## RuH2 + O⁻ channel of DEA to gaseous Ru(O)H2
B2GP-PLYP-D3(BJ)//ωB97X-D3(BJ) results
remark: not checked against measurements
thermochemical threshold at 0 K: 3.93 eV

## low-cristobalite SiO2(101) carrying 4.9 single silanol (≡Si–OH) sites per nm², etch step (*O)3ZrF + HCl(g) → (*O)2ZrClF···*OH (HCl adding across the Zr-O back bond; Zr in place of the reacting Si atom), computational cell spanning 1.63 nm² in the surface plane
transition-state theory on HSE06-D3(BJ)//r2SCAN+rVV10 with a CCSD(T) cluster correction results
remark: r2SCAN+rVV10 missed its lab check on barriers; a lower adsorbed state, with the proton already passed, may exist
base-10 logarithm of the first-order rate constant in s⁻¹ for reaction of the adsorbed reactant at 25 °C: 6.6
base-10 logarithm of the first-order rate constant in s⁻¹ for reaction of the adsorbed reactant at 250 °C: 8.9
base-10 logarithm of the first-order rate constant in s⁻¹ for reaction of the adsorbed reactant at 600 °C: 10.2

## TiAlN2 in I41/amd, interstitial Li, an ordered alloy
r²SCAN results
remark: not checked against measurements
heat of solution of Li from bulk lithium: 4.49 eV

## vanadium trialuminide (VAl3) in I4/mmm, tetragonal, (103) surface plane, outer planes as cut: V/Al/Al/Al at depths of 0.0/0.6/1.1/1.7 Å, axes: 3.8 × 3.8 × 8.3 Å
r2SCAN+rVV10//rev-vdW-DF2 results
remark: not checked against measurements
surface energy per unit area (at mid-range chemical potentials): 2.68 J/m^2

## Ga0.75Sc0.25N (wurtzite), In content 4.17% of cation sites, fully relaxed, single Ga34Sc12In2N48 SQS, single domain
DFT-LDA results
remark: not checked against measurements
elastic stiffness constant C11: 297 GPa
elastic stiffness constant C12: 144 GPa
elastic stiffness constant C13: 124 GPa
elastic stiffness constant C33: 264 GPa
elastic stiffness constant C44: 77 GPa

## Si0.5Ge0.5(100)-(2×1), with one H on each dimer atom, etch step (*Si)2(*SiH)GeF + HF(g) → (*Si)(*SiH)GeF2 + *SiH (HF breaking the Ge-Si back bond), at a site where one Ge atom starts bonded to F at 1.76, Si at 2.40, Si at 2.41, Si at 2.45 Å, 1.22 nm² cell
HSE06-D3(BJ)//r2SCAN+rVV10 results
remark: not checked against measurements; one random arrangement of the alloy
E_ads before reaction (negative = bound): -0.49 eV
reaction energy from the separated reactants to the product: 0.08 eV

## Y/Nb co-substituted Pca2₁ ZrO2 (Y on 3.12% of cation sites, Nb on 3.12% of cation sites), all stresses relaxed to zero, one SQS model Zr30YNbO64, homogeneous (not domain-wall) switching with polar and spacer layers swapped
GGA-PBEsol results
remark: not checked against measurements; another path to the same state is lower
ΔEsw (switching barrier): 102.0 meV per formula unit

## In-Ga-Zn oxide (amorphous, 1:1:2 metal atomic ratio), nearest metal to an H on metal at an O vacancy holding two H (charge 0)
r²SCAN results
remark: such values missed their lab check; a learned potential made the glass; some sites include a lasting rearrangement of the glass
absolute ⁶⁷Zn C_Q (mean of 4 sites where that metal is Zn): 18.9 MHz
minimum magnitude of the ⁶⁷Zn quadrupolar coupling constant C_Q over 4 sites where that atom is Zn: 12.6 MHz
largest absolute ⁶⁷Zn quadrupole coupling constant C_Q among 4 sites occupied by Zn: 33.4 MHz
1σ spread in the magnitude of C_Q(⁶⁷Zn) across 4 Zn sites: 9.8 MHz

## SiCH3* → CH3* + Si* on W(110)
r2SCAN+rVV10//rev-vdW-DF2 results
remark: not checked against measurements
ΔE of reaction with adsorbates at infinite separation: -0.08 eV

## splitting of SiHOC(CH3)(CHC(CH3)(O))* on Ru(0001) into co-product adsorbates acetylacetonate (acac*) and SiH*, acac: acetylacetonate
r2SCAN+rVV10//rev-vdW-DF2 results
remark: the same calculation in rev-vdW-DF2 missed its lab check
energy barrier for the surface reaction from the adsorbed initial state: 0.50 eV

## inward migration of boron at the Al/Ni-terminated (110) surface of NiAl, 1.4 × 10¹⁴ B atoms/cm², migration from the most favorable site no deeper than 2.15 Å to the most favorable one 2.15–4.3 Å deep
rev-vdW-DF2 results
remark: not checked against measurements
overall electronic energy barrier (w/o ZPVE): 1.02 eV
zero-point energy (ZPE) contribution to the activation barrier: -0.01 eV
kinetic prefactor (300 °C): 7.2e+12 s⁻¹

## the gas-phase dissociative electron attachment e⁻ + EtPO3H2 → CH3CHP(O)(OH)2⁻ + H, parent molecule: ethylphosphonic acid
ωB97M-V//ωB97X-D3(BJ) results
remark: not checked against measurements
thermochemical threshold at 0 K: 2.64 eV